Simulation summary

gaseous SiHClI, name: chloroiodosilyl radical by G0W0@ωB97X-D3(BJ)//ωB97X-D3(BJ) (remark: not checked against measurements) → binding energy of occupied level 13, counted from the highest, with levels of like energy grouped 21.8 eV, binding energy of occupied level 14, counted from the highest, with levels of like energy grouped 25.7 eV
tetragonal strontium titanate, point defect Co_Ti, net spin 1 μB at charge 0 and 2 μB at charge -1, in a metastable form at charge -1 by HSE06 + one-dimensional multiphonon theory (remark: the spin is unsure; a lower electronic state was found; depends on the cell's size; may include a distortion of the host itself; other routes probably dominate; such values missed their lab check badly, and real capture can be far faster) → σp(T = 300 K) for direct multiphonon capture of a hole at a defect of charge -1 2.6e-15 cm², σp(T = 150 K) for direct multiphonon capture of a hole at a defect of charge -1 4.4e-15 cm², σp(T = 450 K) for direct multiphonon capture of a hole at a defect of charge -1 1.9e-15 cm², hole capture coefficient Cp at 300 K by direct multiphonon capture, initial charge state -1 1.7e-08 cm³/s, thermal activation energy of σp near 300 K, hole capture by the defect in charge state -1 -0.02 eV
tin replacing one molybdenum atom 0.1 Å below the tetragonal MoSi2(110) surface terminated by molybdenum and silicon, Sn relaxes off the site by rev-vdW-DF2 (remark: this method missed its lab check on pure metals) → substitution energy referenced to solid α-Sn and solid Mo 1.24 eV, E_segr from a like site at 4.6 Å depth to this site (negative if exothermic) -4.20 eV
interstitial hydrogen in amorphous indium magnesium oxide (In:Mg = 5:1), 145-atom sample no. 3 by HISS + transition-state theory with r²SCAN prefactors (remark: a learned potential made the glass; the activation energy is too high, to judge by measurements on In-Ga-Zn oxides) → log10 D (cm²/s) at 100 °C, q = +1 -20.7, log10 D (cm²/s) at 200 °C, q = +1 -16.6, log10 D (cm²/s) at 300 °C, q = +1 -13.9, log10 D (cm²/s) at 400 °C, q = +1 -11.9
Si(100)-(2×1) in the aligned arrangement of OH and H, one of each per dimer, the OH all on the same side of the row, recoil ejection of H from the surface, kick along the outward normal to the H atom, which has 1 H-Si bond to the surface and lies 0.64 Å below the highest atom, 1.18 nm² cell at 0 K, one trajectory after a recoil of 3.692 eV by r²SCAN molecular dynamics → potential energy gained by the system at time 2.14 fs 1.08 eV, potential energy gained by the system at time 4.92 fs 2.43 eV, potential energy gained by the system at time 9.04 fs 3.07 eV, potential energy gained by the system at time 14.85 fs 3.34 eV
ordered Sc0.125Al0.875N in #8, vanadium incorporated on the Sc sublattice, an ordered alloy by hybrid DFT (HSE06) → nearest-neighbour distance dNN of V (neighbour: N), charge -1 2.02 Å, displacement of V from the lattice site in charge state -1 0.07 Å
Ni at the coincidence interface of Cu(001) with TiN(001), substituting for Cu 1.3 Å from the interface plane, one solute atom per 0.83 nm², matched at 13:9 surface cells, rotated by 33.7°, TiN strained by 1.5% and 1.5% by DFT (r2SCAN) (remark: not checked against measurements; an idealized interface, with no sites tried inside the TiN) → dopant or impurity segregation energy, bulk Cu substitutional site as zero (negative if trapped) -0.13 eV
reaction CH3* → CH2* + H* on Si-terminated MnP-type RhSi(011) (axes b < a < c) precovered with 8.8 CH3 per nm², 1.58 nm² cell by harmonic transition-state theory on rev-vdW-DF2 (remark: this method missed its lab check on clean surfaces' barriers; the layer rearranges into a lower form than its reference; the layer has a lower arrangement that the search missed; counts from the reactant's rearranged layer; the search may have missed a lower arrangement of the layer) → base-10 logarithm of the forward reaction rate constant in s⁻¹ at 200 °C 6.0, base-10 logarithm of the forward reaction rate constant in s⁻¹ at 300 °C 7.2, base-10 logarithm of the forward reaction rate constant in s⁻¹ at 400 °C 8.1
first activated complex in the rupture of the Si–N linkage of Si(NH2)F2-NHSiH3 (cluster representing silicon nitride) by H2O with the participation of NH3 in the aqueous phase, 3 further explicit waters, etchant at 1 mol/L, associative path; at this point: Si-O forms and H transfer by B3LYP-D4/C-PCM → distance between the central Si and the leaving N 1.691 Å, imag. freq. (abs. value) 42 cm^-1, bond-forming Si–O distance 2.753 Å, bond angle between the attacking and departing groups 77 deg
Si2CN4 (silicon carbodiimide nitride) in #41, point defect La_C by r²SCAN with HSE06 band edges + a polaron self-interaction correction (remark: such peaks were too low in GaN; this method missed its lab check on levels) → luminescence band maximum for radiative capture of an electron by the defect with charge 0 2.06 eV
amorphous In-Ga-Zn oxide (In:Ga:Zn = 1:2:1), Zn atom (bonded to 4 O; 2.31 Å from the defect) at interstitial H (charge +1; as a hydroxyl; nearest metals Zn at 2.3 Å, In at 2.4 Å, Ga at 2.6 Å, In at 2.6 Å and Ga at 2.8 Å) by DFT (r2SCAN) (remark: such values missed their lab check; a learned potential made the glass) → QCC C_Q for Zn-67 26.8 MHz, quadrupolar asymmetry parameter ηQ 0.29
the reaction Ta((CH3)3CN)(HN(CH3)2)N* → Ta((CH3)3CN)N* + HN(CH3)2* on N-terminated ε-TaN(10-11) by rev-vdW-DF2 (remark: the barrier may be far too high, as the path may not begin at the reactant's lowest pose; the saddle is mainly another motion than the bond's breaking) → TS Ta···N distance (bond cleavage) 3.63 Å, magnitude of the TS imaginary frequency with the slab atoms held fixed 160 cm^-1, net Bader charge of the adsorbate at the transition state -0.53 e, ZPE(TS) − ZPE(reactant state) -0.09 eV
*CH3C(C)CH2 → *CH3C(C)CH + *H on Mo5Si3(110) (Si-terminated) by rev-vdW-DF2 (remark: not checked against measurements) → reaction energy with each species adsorbed separately 0.13 eV
diffusion of Mg along the Σ3 (111) symmetric tilt grain boundary with a [1-10] tilt axis in bcc Mo by RPBE (remark: the same calculation in r2SCAN missed its lab check) → migration energy of the Mg–vacancy pair on Mo sites along [1-10] 1.60 eV, migration energy of the Mg–vacancy pair on Mo sites along [11-2] 1.60 eV, Mg interstitial(cy) migration barrier along [1-10] 1.64 eV, Mg interstitial(cy) migration barrier along [11-2] 1.64 eV
bare NiSi(010), in the setting Pnma, whose b is the shortest axis, Al atom (bonded to O and 2 C, and to 2 Ni of the surface) of intact adsorbed AlMe2(OiPr), coverage 0.44 per nm² by r²SCAN ΔSCF on r²SCAN+rVV10 geometries (remark: not checked against measurements; the thin slab distorts; the surface is metastable, as it has a lower form; at best metastable, as a reacted form is lower) → core-level Al 2p3/2 binding-energy shift (relative to Al bonded to O and 2 C in gaseous AlMe2(OiPr), after adding the adsorbate-free surface's work function) -1.59 eV, initial-state part of the Al 2p3/2 shift (relative to Al bonded to O and 2 C in gaseous AlMe2(OiPr), after adding the adsorbate-free surface's work function) 1.12 eV, final-state (screening) part of the Al 2p3/2 shift (relative to Al bonded to O and 2 C in gaseous AlMe2(OiPr), after adding the adsorbate-free surface's work function) -2.71 eV
single tin atom on the (111) face of rhodium by transition-state theory on PBEsol (remark: the same calculation in r2SCAN+rVV10 missed its lab check on barriers) → single-path hopping rate in the most favorable direction at 25 °C 1.2e+10 s⁻¹, single-path hopping rate in the most favorable direction at 100 °C 3.2e+10 s⁻¹
amorphous form of Ga2O3, H atom (neighbours Ga at 1.56 Å (which has 4 O); nearest O at 2.52 and 2.63 Å) at an O vacancy with one H 3.0 Å away (charge -1; as H on metal; the missing O was bonded to 3 Ga; the metals nearest to the vacant site are Ga at 1.0 Å, Ga at 1.8 Å, Ga at 2.5 Å, Ga at 3.0 Å and Ga at 3.2 Å) by DFT (r2SCAN) (remark: such values missed their lab check, which had only other elements; a learned potential made the glass; metals trap two of the electrons; includes a lasting rearrangement of the glass) → ²H quadrupole coupling constant C_Q 0.072 MHz, quadrupolar asymmetry parameter ηQ 0.09
α-quartz SiO2 in P3221, Zr on Si's site next to Zr on Si's site, charge -1, spin 1/2, about C1 symmetry, nucleus: O with 2 Si at 1.61 to 1.62 Å, 3.58 Å from the atom with the most spin by r²SCAN on HSE06 geometries (remark: a lower, rearranged state exists; in a test radical the isotropic part was over 25% off the all-electron value) → isotropic hyperfine parameter a for ¹⁷O -13.7 MHz, A_dip(¹⁷O) (A∥ = A_iso + 2A_dip) -1.01 MHz
cubic lanthanum oxide, point defect Cu_i, with the pure elements as reservoirs by rev-vdW-DF2 with HSE06 band edges (remark: a lower state may be missing; not checked against measurements) → formation energy (EF = Eg/2) 1.46 eV, stable charge state q at midgap EF 1 e
gas-phase oxidative addition of CH4 to RhCl3 to form RhH(CH3)Cl3 by ωB97X-D3(BJ) (remark: a ground state's spin is unsure; a species has a lower, rearranged form; a species is a high-lying triplet, not what would really form) → reaction entropy change ΔS at 298 K and a pressure of 1 bar -120.2 J/(mol K), ΔZPE of reaction -0.7 kJ mol⁻¹
adatom of boron on the (110)-oriented niobium surface, 1.6 B atoms/nm², most stable site by rev-vdW-DF2 → lowest of the three vibrational frequencies of B (host atoms fixed) 235 cm^-1, B local vibrational mode (LVM) frequency, middle of three, host frozen 477 cm^-1, largest of the three boron vibration frequencies in the rigid-lattice approximation 729 cm^-1
anatase (titanium dioxide), point defect Ni_Ti, charge +1, spin 1/2, about Cs symmetry, nucleus: O with 1 Ni at 1.84 Å and 2 Ti at 1.95 to 1.97 Å, 3.65 Å from the atom with the most spin by hybrid DFT (HSE06) (remark: a lower, rearranged state exists) → principal component of A(¹⁷O) with the smallest absolute value 4.23 MHz, oxygen-17 hyperfine interaction tensor eigenvalue with the middle absolute value 4.93 MHz, largest-magnitude principal value of the ¹⁷O hyperfine tensor 12.9 MHz, core-polarisation term of the isotropic ¹⁷O HFCC -2.18 MHz
H3PO4-promoted hydrolytic cleavage of the Si–O bond of Si(NH2)(OH)2-OSiH3 (a cluster representing silicon oxynitride) in water, 3 further explicit waters, etchant at 1 mol/L, associative path by LC-ωPBE-D3(BJ)/SMD//B3LYP-D4 (remark: this method missed its lab check; the change with temperature is unreliable; probably overstates the barrier, as another protonated group would leave first; rough, as its top isn't a saddle) → log10 of the Eyring rate constant per bond (s⁻¹) at 80 °C and 1 M etchant 4.3, log10 of the Eyring rate constant per bond (s⁻¹) at 160 °C and 1 M etchant 5.8
Mg diffusion along the coincidence-site-lattice interface between Ru(0001) and Ti-terminated TiN(111), matched at 16:13 surface cells, rotated by 13.9°, TiN strained by 0.3% and 0.3% by RPBE (remark: the same calculation in r2SCAN missed its lab check; an idealized interface) → energy of Mg in the substitutional position above its ground-state configuration there 0.00 eV, substitutional magnesium–ruthenium vacancy pair energy relative to the most stable magnesium state there 1.46 eV